Simulation summary

When a neutral zirconium vacancy in Hf2N4ScZr (P2/m) (32-atom simulation cell, with respect to the elemental phases) is calculated with optB88-vdW (remark: doubtful: it includes the strain energy of another functional's geometry), the energy of formation is 2.82 eV. We ran rVV10 on a neutral tellurium vacancy (site 3 of 3) in MoSeTe3Zr (P3m1) (24-atom simulation cell, with respect to the elemental phases) and found that its energy of formation is 1.34 eV. We ran r²SCAN on a neutral C vacancy (next to 6 Hf) in Hf3TiC2N2 (C2/m) (48-atom cell, from the pure elements) and found that its energy of formation is 1.47 eV. When a neutral fluorine vacancy in F6HgNaRb (P312) (27-atom simulation cell, with respect to the elemental phases) is calculated with LDA (remark: doubtful: it includes the strain energy of another functional's geometry), the energy of formation is 0.84 eV. When a neutral gallium-on-indium antisite defect in ordered In0.125Ga0.5Al0.375N (Pm) (64-atom simulation cell, with respect to the elemental phases) is calculated with optB88-vdW (remark: doubtful: it includes the strain energy of another functional's geometry), the energy of formation is -1.95 eV. We ran AM05 on a neutral magnesium-on-yttrium antisite defect in MgO6SiY2 (R-3) (40-atom simulation cell, with respect to the elemental phases) (remark: doubtful: it includes the strain energy of another functional's geometry) and found that its energy of formation is 4.94 eV. We ran HSE06 on a neutral aluminum self-interstitial in Al6BaPt4 (P-6m2) (33-atom simulation cell, with respect to the elemental phases) (remark: doubtful: it includes the strain energy of another functional's geometry) and found that its energy of formation is 2.21 eV. When a neutral Li interstitial in GeSi11 (C222) (24-atom cell, Ge-rich) is calculated with PET-OMAD-S (machine-learned potential), the energy of formation is 0.13 eV. We ran r²SCAN+rVV10 on a neutral aluminum vacancy (site 2 of 2) in Al3As7Ga4 (C2) (56-atom simulation cell, with respect to the elemental phases) (remark: doubtful: it includes the strain energy of another functional's geometry) and found that its energy of formation is 4.37 eV. We ran r²SCAN on a neutral phosphorus vacancy (next to 3 Ga and 1 In) in As3Ga4In3P4 (R3m) (42-atom simulation cell, with respect to the elemental phases) (remark: doubtful) and found that its energy of formation is 3.29 eV. When a neutral Ca vacancy (next to 6 Cu and 6 P) in Ca3Cu2Zn2P4 (P-3m1) (33-atom cell, from the pure elements) is calculated with PBEsol, the energy of formation is 3.74 eV. When a neutral carbon vacancy in BiCGeSc4 (P21/m) (28-atom simulation cell, with respect to the elemental phases) is calculated with MS-B86bl (remark: doubtful: it includes the strain energy of another functional's geometry), the energy of formation is 1.86 eV. We ran mBEEF on a neutral P vacancy (site 1 of 2) in In3N2P (R3) (24-atom cell, from the pure elements) (remark: doubtful: it includes the strain energy of another functional's geometry) and found that its energy of formation is 1.72 eV. When a neutral Se-on-S antisite in BaLaCuS2Se (Cmcm) (36-atom cell, from the pure elements) is calculated with HSE06 (remark: doubtful: it includes the strain energy of another functional's geometry), the energy of formation is 0.17 eV. We ran r²SCAN+SOC on a neutral Nb-on-Hg antisite in Hg2NbF6 (P-31m) (27-atom cell, from the pure elements) (remark: doubtful: it includes the strain energy of another functional's geometry) and found that its energy of formation is 2.41 eV. We ran HSE06 on a neutral arsenic-on-magnesium antisite defect (site 1 of 3) in As3CdCsMg3 (Pmm2) (32-atom simulation cell, with respect to the elemental phases) (remark: doubtful: it includes the strain energy of another functional's geometry) and found that its energy of formation is 2.57 eV. We ran HSE06 on neutral hydrogen in an interstitial position in AgMg3Pd12 (P4/mmm) (32-atom simulation cell, with respect to the elemental phases) (remark: doubtful: it includes the strain energy of another functional's geometry) and found that its energy of formation is -0.46 eV. When neutral oxygen in an interstitial position in MgSn9Y2 (P4/mmm) (24-atom simulation cell, with respect to the elemental phases) is calculated with r²SCAN, the energy of formation is -2.55 eV. We ran PET-MAD-S 1.6 (machine-learned potential) on a neutral scandium vacancy in Ga5PdSc3 (P31m) (27-atom simulation cell, with respect to the elemental phases) and found that its energy of formation is 3.03 eV. We ran PBEsol on neutral neon in an interstitial position in Al4Ca2IrPt3 (P-4m2) (30-atom simulation cell, with respect to the elemental phases) and found that its energy of formation is 3.40 eV. When a neutral O vacancy (site 3 of 3) in Hf3ZrO8 (C2/m) (36-atom cell, from the pure elements) is calculated with HSE06 (remark: doubtful: two programs disagree under PBEsol), the energy of formation is 6.99 eV. We ran optPBE-vdW on a neutral Se-on-Pt antisite in TaPtSe2Te2 (P-3m1) (24-atom cell, from the pure elements) (remark: doubtful: it includes the strain energy of another functional's geometry) and found that its energy of formation is 1.63 eV. When a neutral hafnium-on-indium antisite defect in Hf2InN (P63/mmc) (32-atom simulation cell, with respect to the elemental phases) is calculated with r²SCAN, the energy of formation is 0.68 eV. When a neutral gallium vacancy (site 6 of 7) in As6Ga7P (Cm) (42-atom simulation cell, with respect to the elemental phases) is calculated with HSE06 (remark: doubtful: it includes the strain energy of another functional's geometry), the energy of formation is 4.29 eV.